DFT results

compound & case & theory & remark & result \\
\hline
molybdenum-doped SnO$_2$ (space group P42/mnm) with 6.25% of the tin substituted (1.7×10²¹ dopant atoms/cm³) & periodically repeated neutral dopants, lattice constants fixed at the undoped r2SCAN values, no SOC & TASK on r2SCAN geometries & not checked against measurements & band velocity relative to the undoped band's (corrected for the array's band folding, conduction band, at the level that one electron per dopant would reach) 0.90; spectral weight kept by the unfolded band (conduction band, at the level that one electron per dopant would reach) 84 %; share of the band on Mo (conduction band, at the level that one electron per dopant would reach) 5.8 %; share of the band on the replaced atom before doping (conduction band, at the level that one electron per dopant would reach) 3.3 % \\
oxidative addition W(CO)$_5$(g) + CH$_3$OH(g) → WH(CH$_3$O)(CO)$_5$(g) & - & ωB97M-V//ωB97X-D3(BJ) & this method missed its lab check on activation energies & activation enthalpy at 298 K (from separated reactants, singlet path) 66.5 kJ/mol \\
isolated Cu⁰–Xe⁰ atom pair & lowest-energy state found, with respect to the isolated atoms & scalar-relativistic CCSD(T) & not checked against measurements & interaction energy (0.3 Å apart) 9474.6 eV; interaction energy (0.5 Å apart) 2266.4 eV; interaction energy (0.9 Å apart) 270.2 eV; interaction energy (1 Å apart) 165.5 eV; interaction energy (1.1 Å apart) 103.6 eV; interaction energy (1.2 Å apart) 66.22 eV \\
SiH$_3$Br_ads → SiH$_2$Br_ads + H_ads on silicon-terminated TiSi$_2$(111) with the C54 structure & - & r2SCAN+rVV10//rev-vdW-DF2 & not checked against measurements; a pose with a barely broken bond is lower & reaction energy (each species adsorbed separately) -0.62 eV \\